{"formula": "bare TiN(100) surface versus an amorphous SiO2 surface with 4.1 OH per nm²", "case": "initial uptake of bis(tert-butylimido)bis(dimethylamido)molybdenum after the inhibitor trimethoxy(propyl)silane (100 Pa; a full layer wherever it stays), precursor at 10 Pa", "xc": "transition-state theory on optB88-vdW//r²SCAN+rVV10 (no better than guessing on published processes)", "remark": "r2SCAN+rVV10 missed its lab check on sticking probabilities; first steps on ideal surfaces, not a film's selectivity; one patch of a glass that a learned potential made; the slab has a lower form; this approach missed its lab check on selectivity; uptake on SiO2 may be too high; uptake on TiN(100) may be too high", "log10(rate on TiN(100) / rate on SiO2) at 250 °C": 49.7, "log10(rate on TiN(100) / rate on SiO2) at 350 °C": 43.6}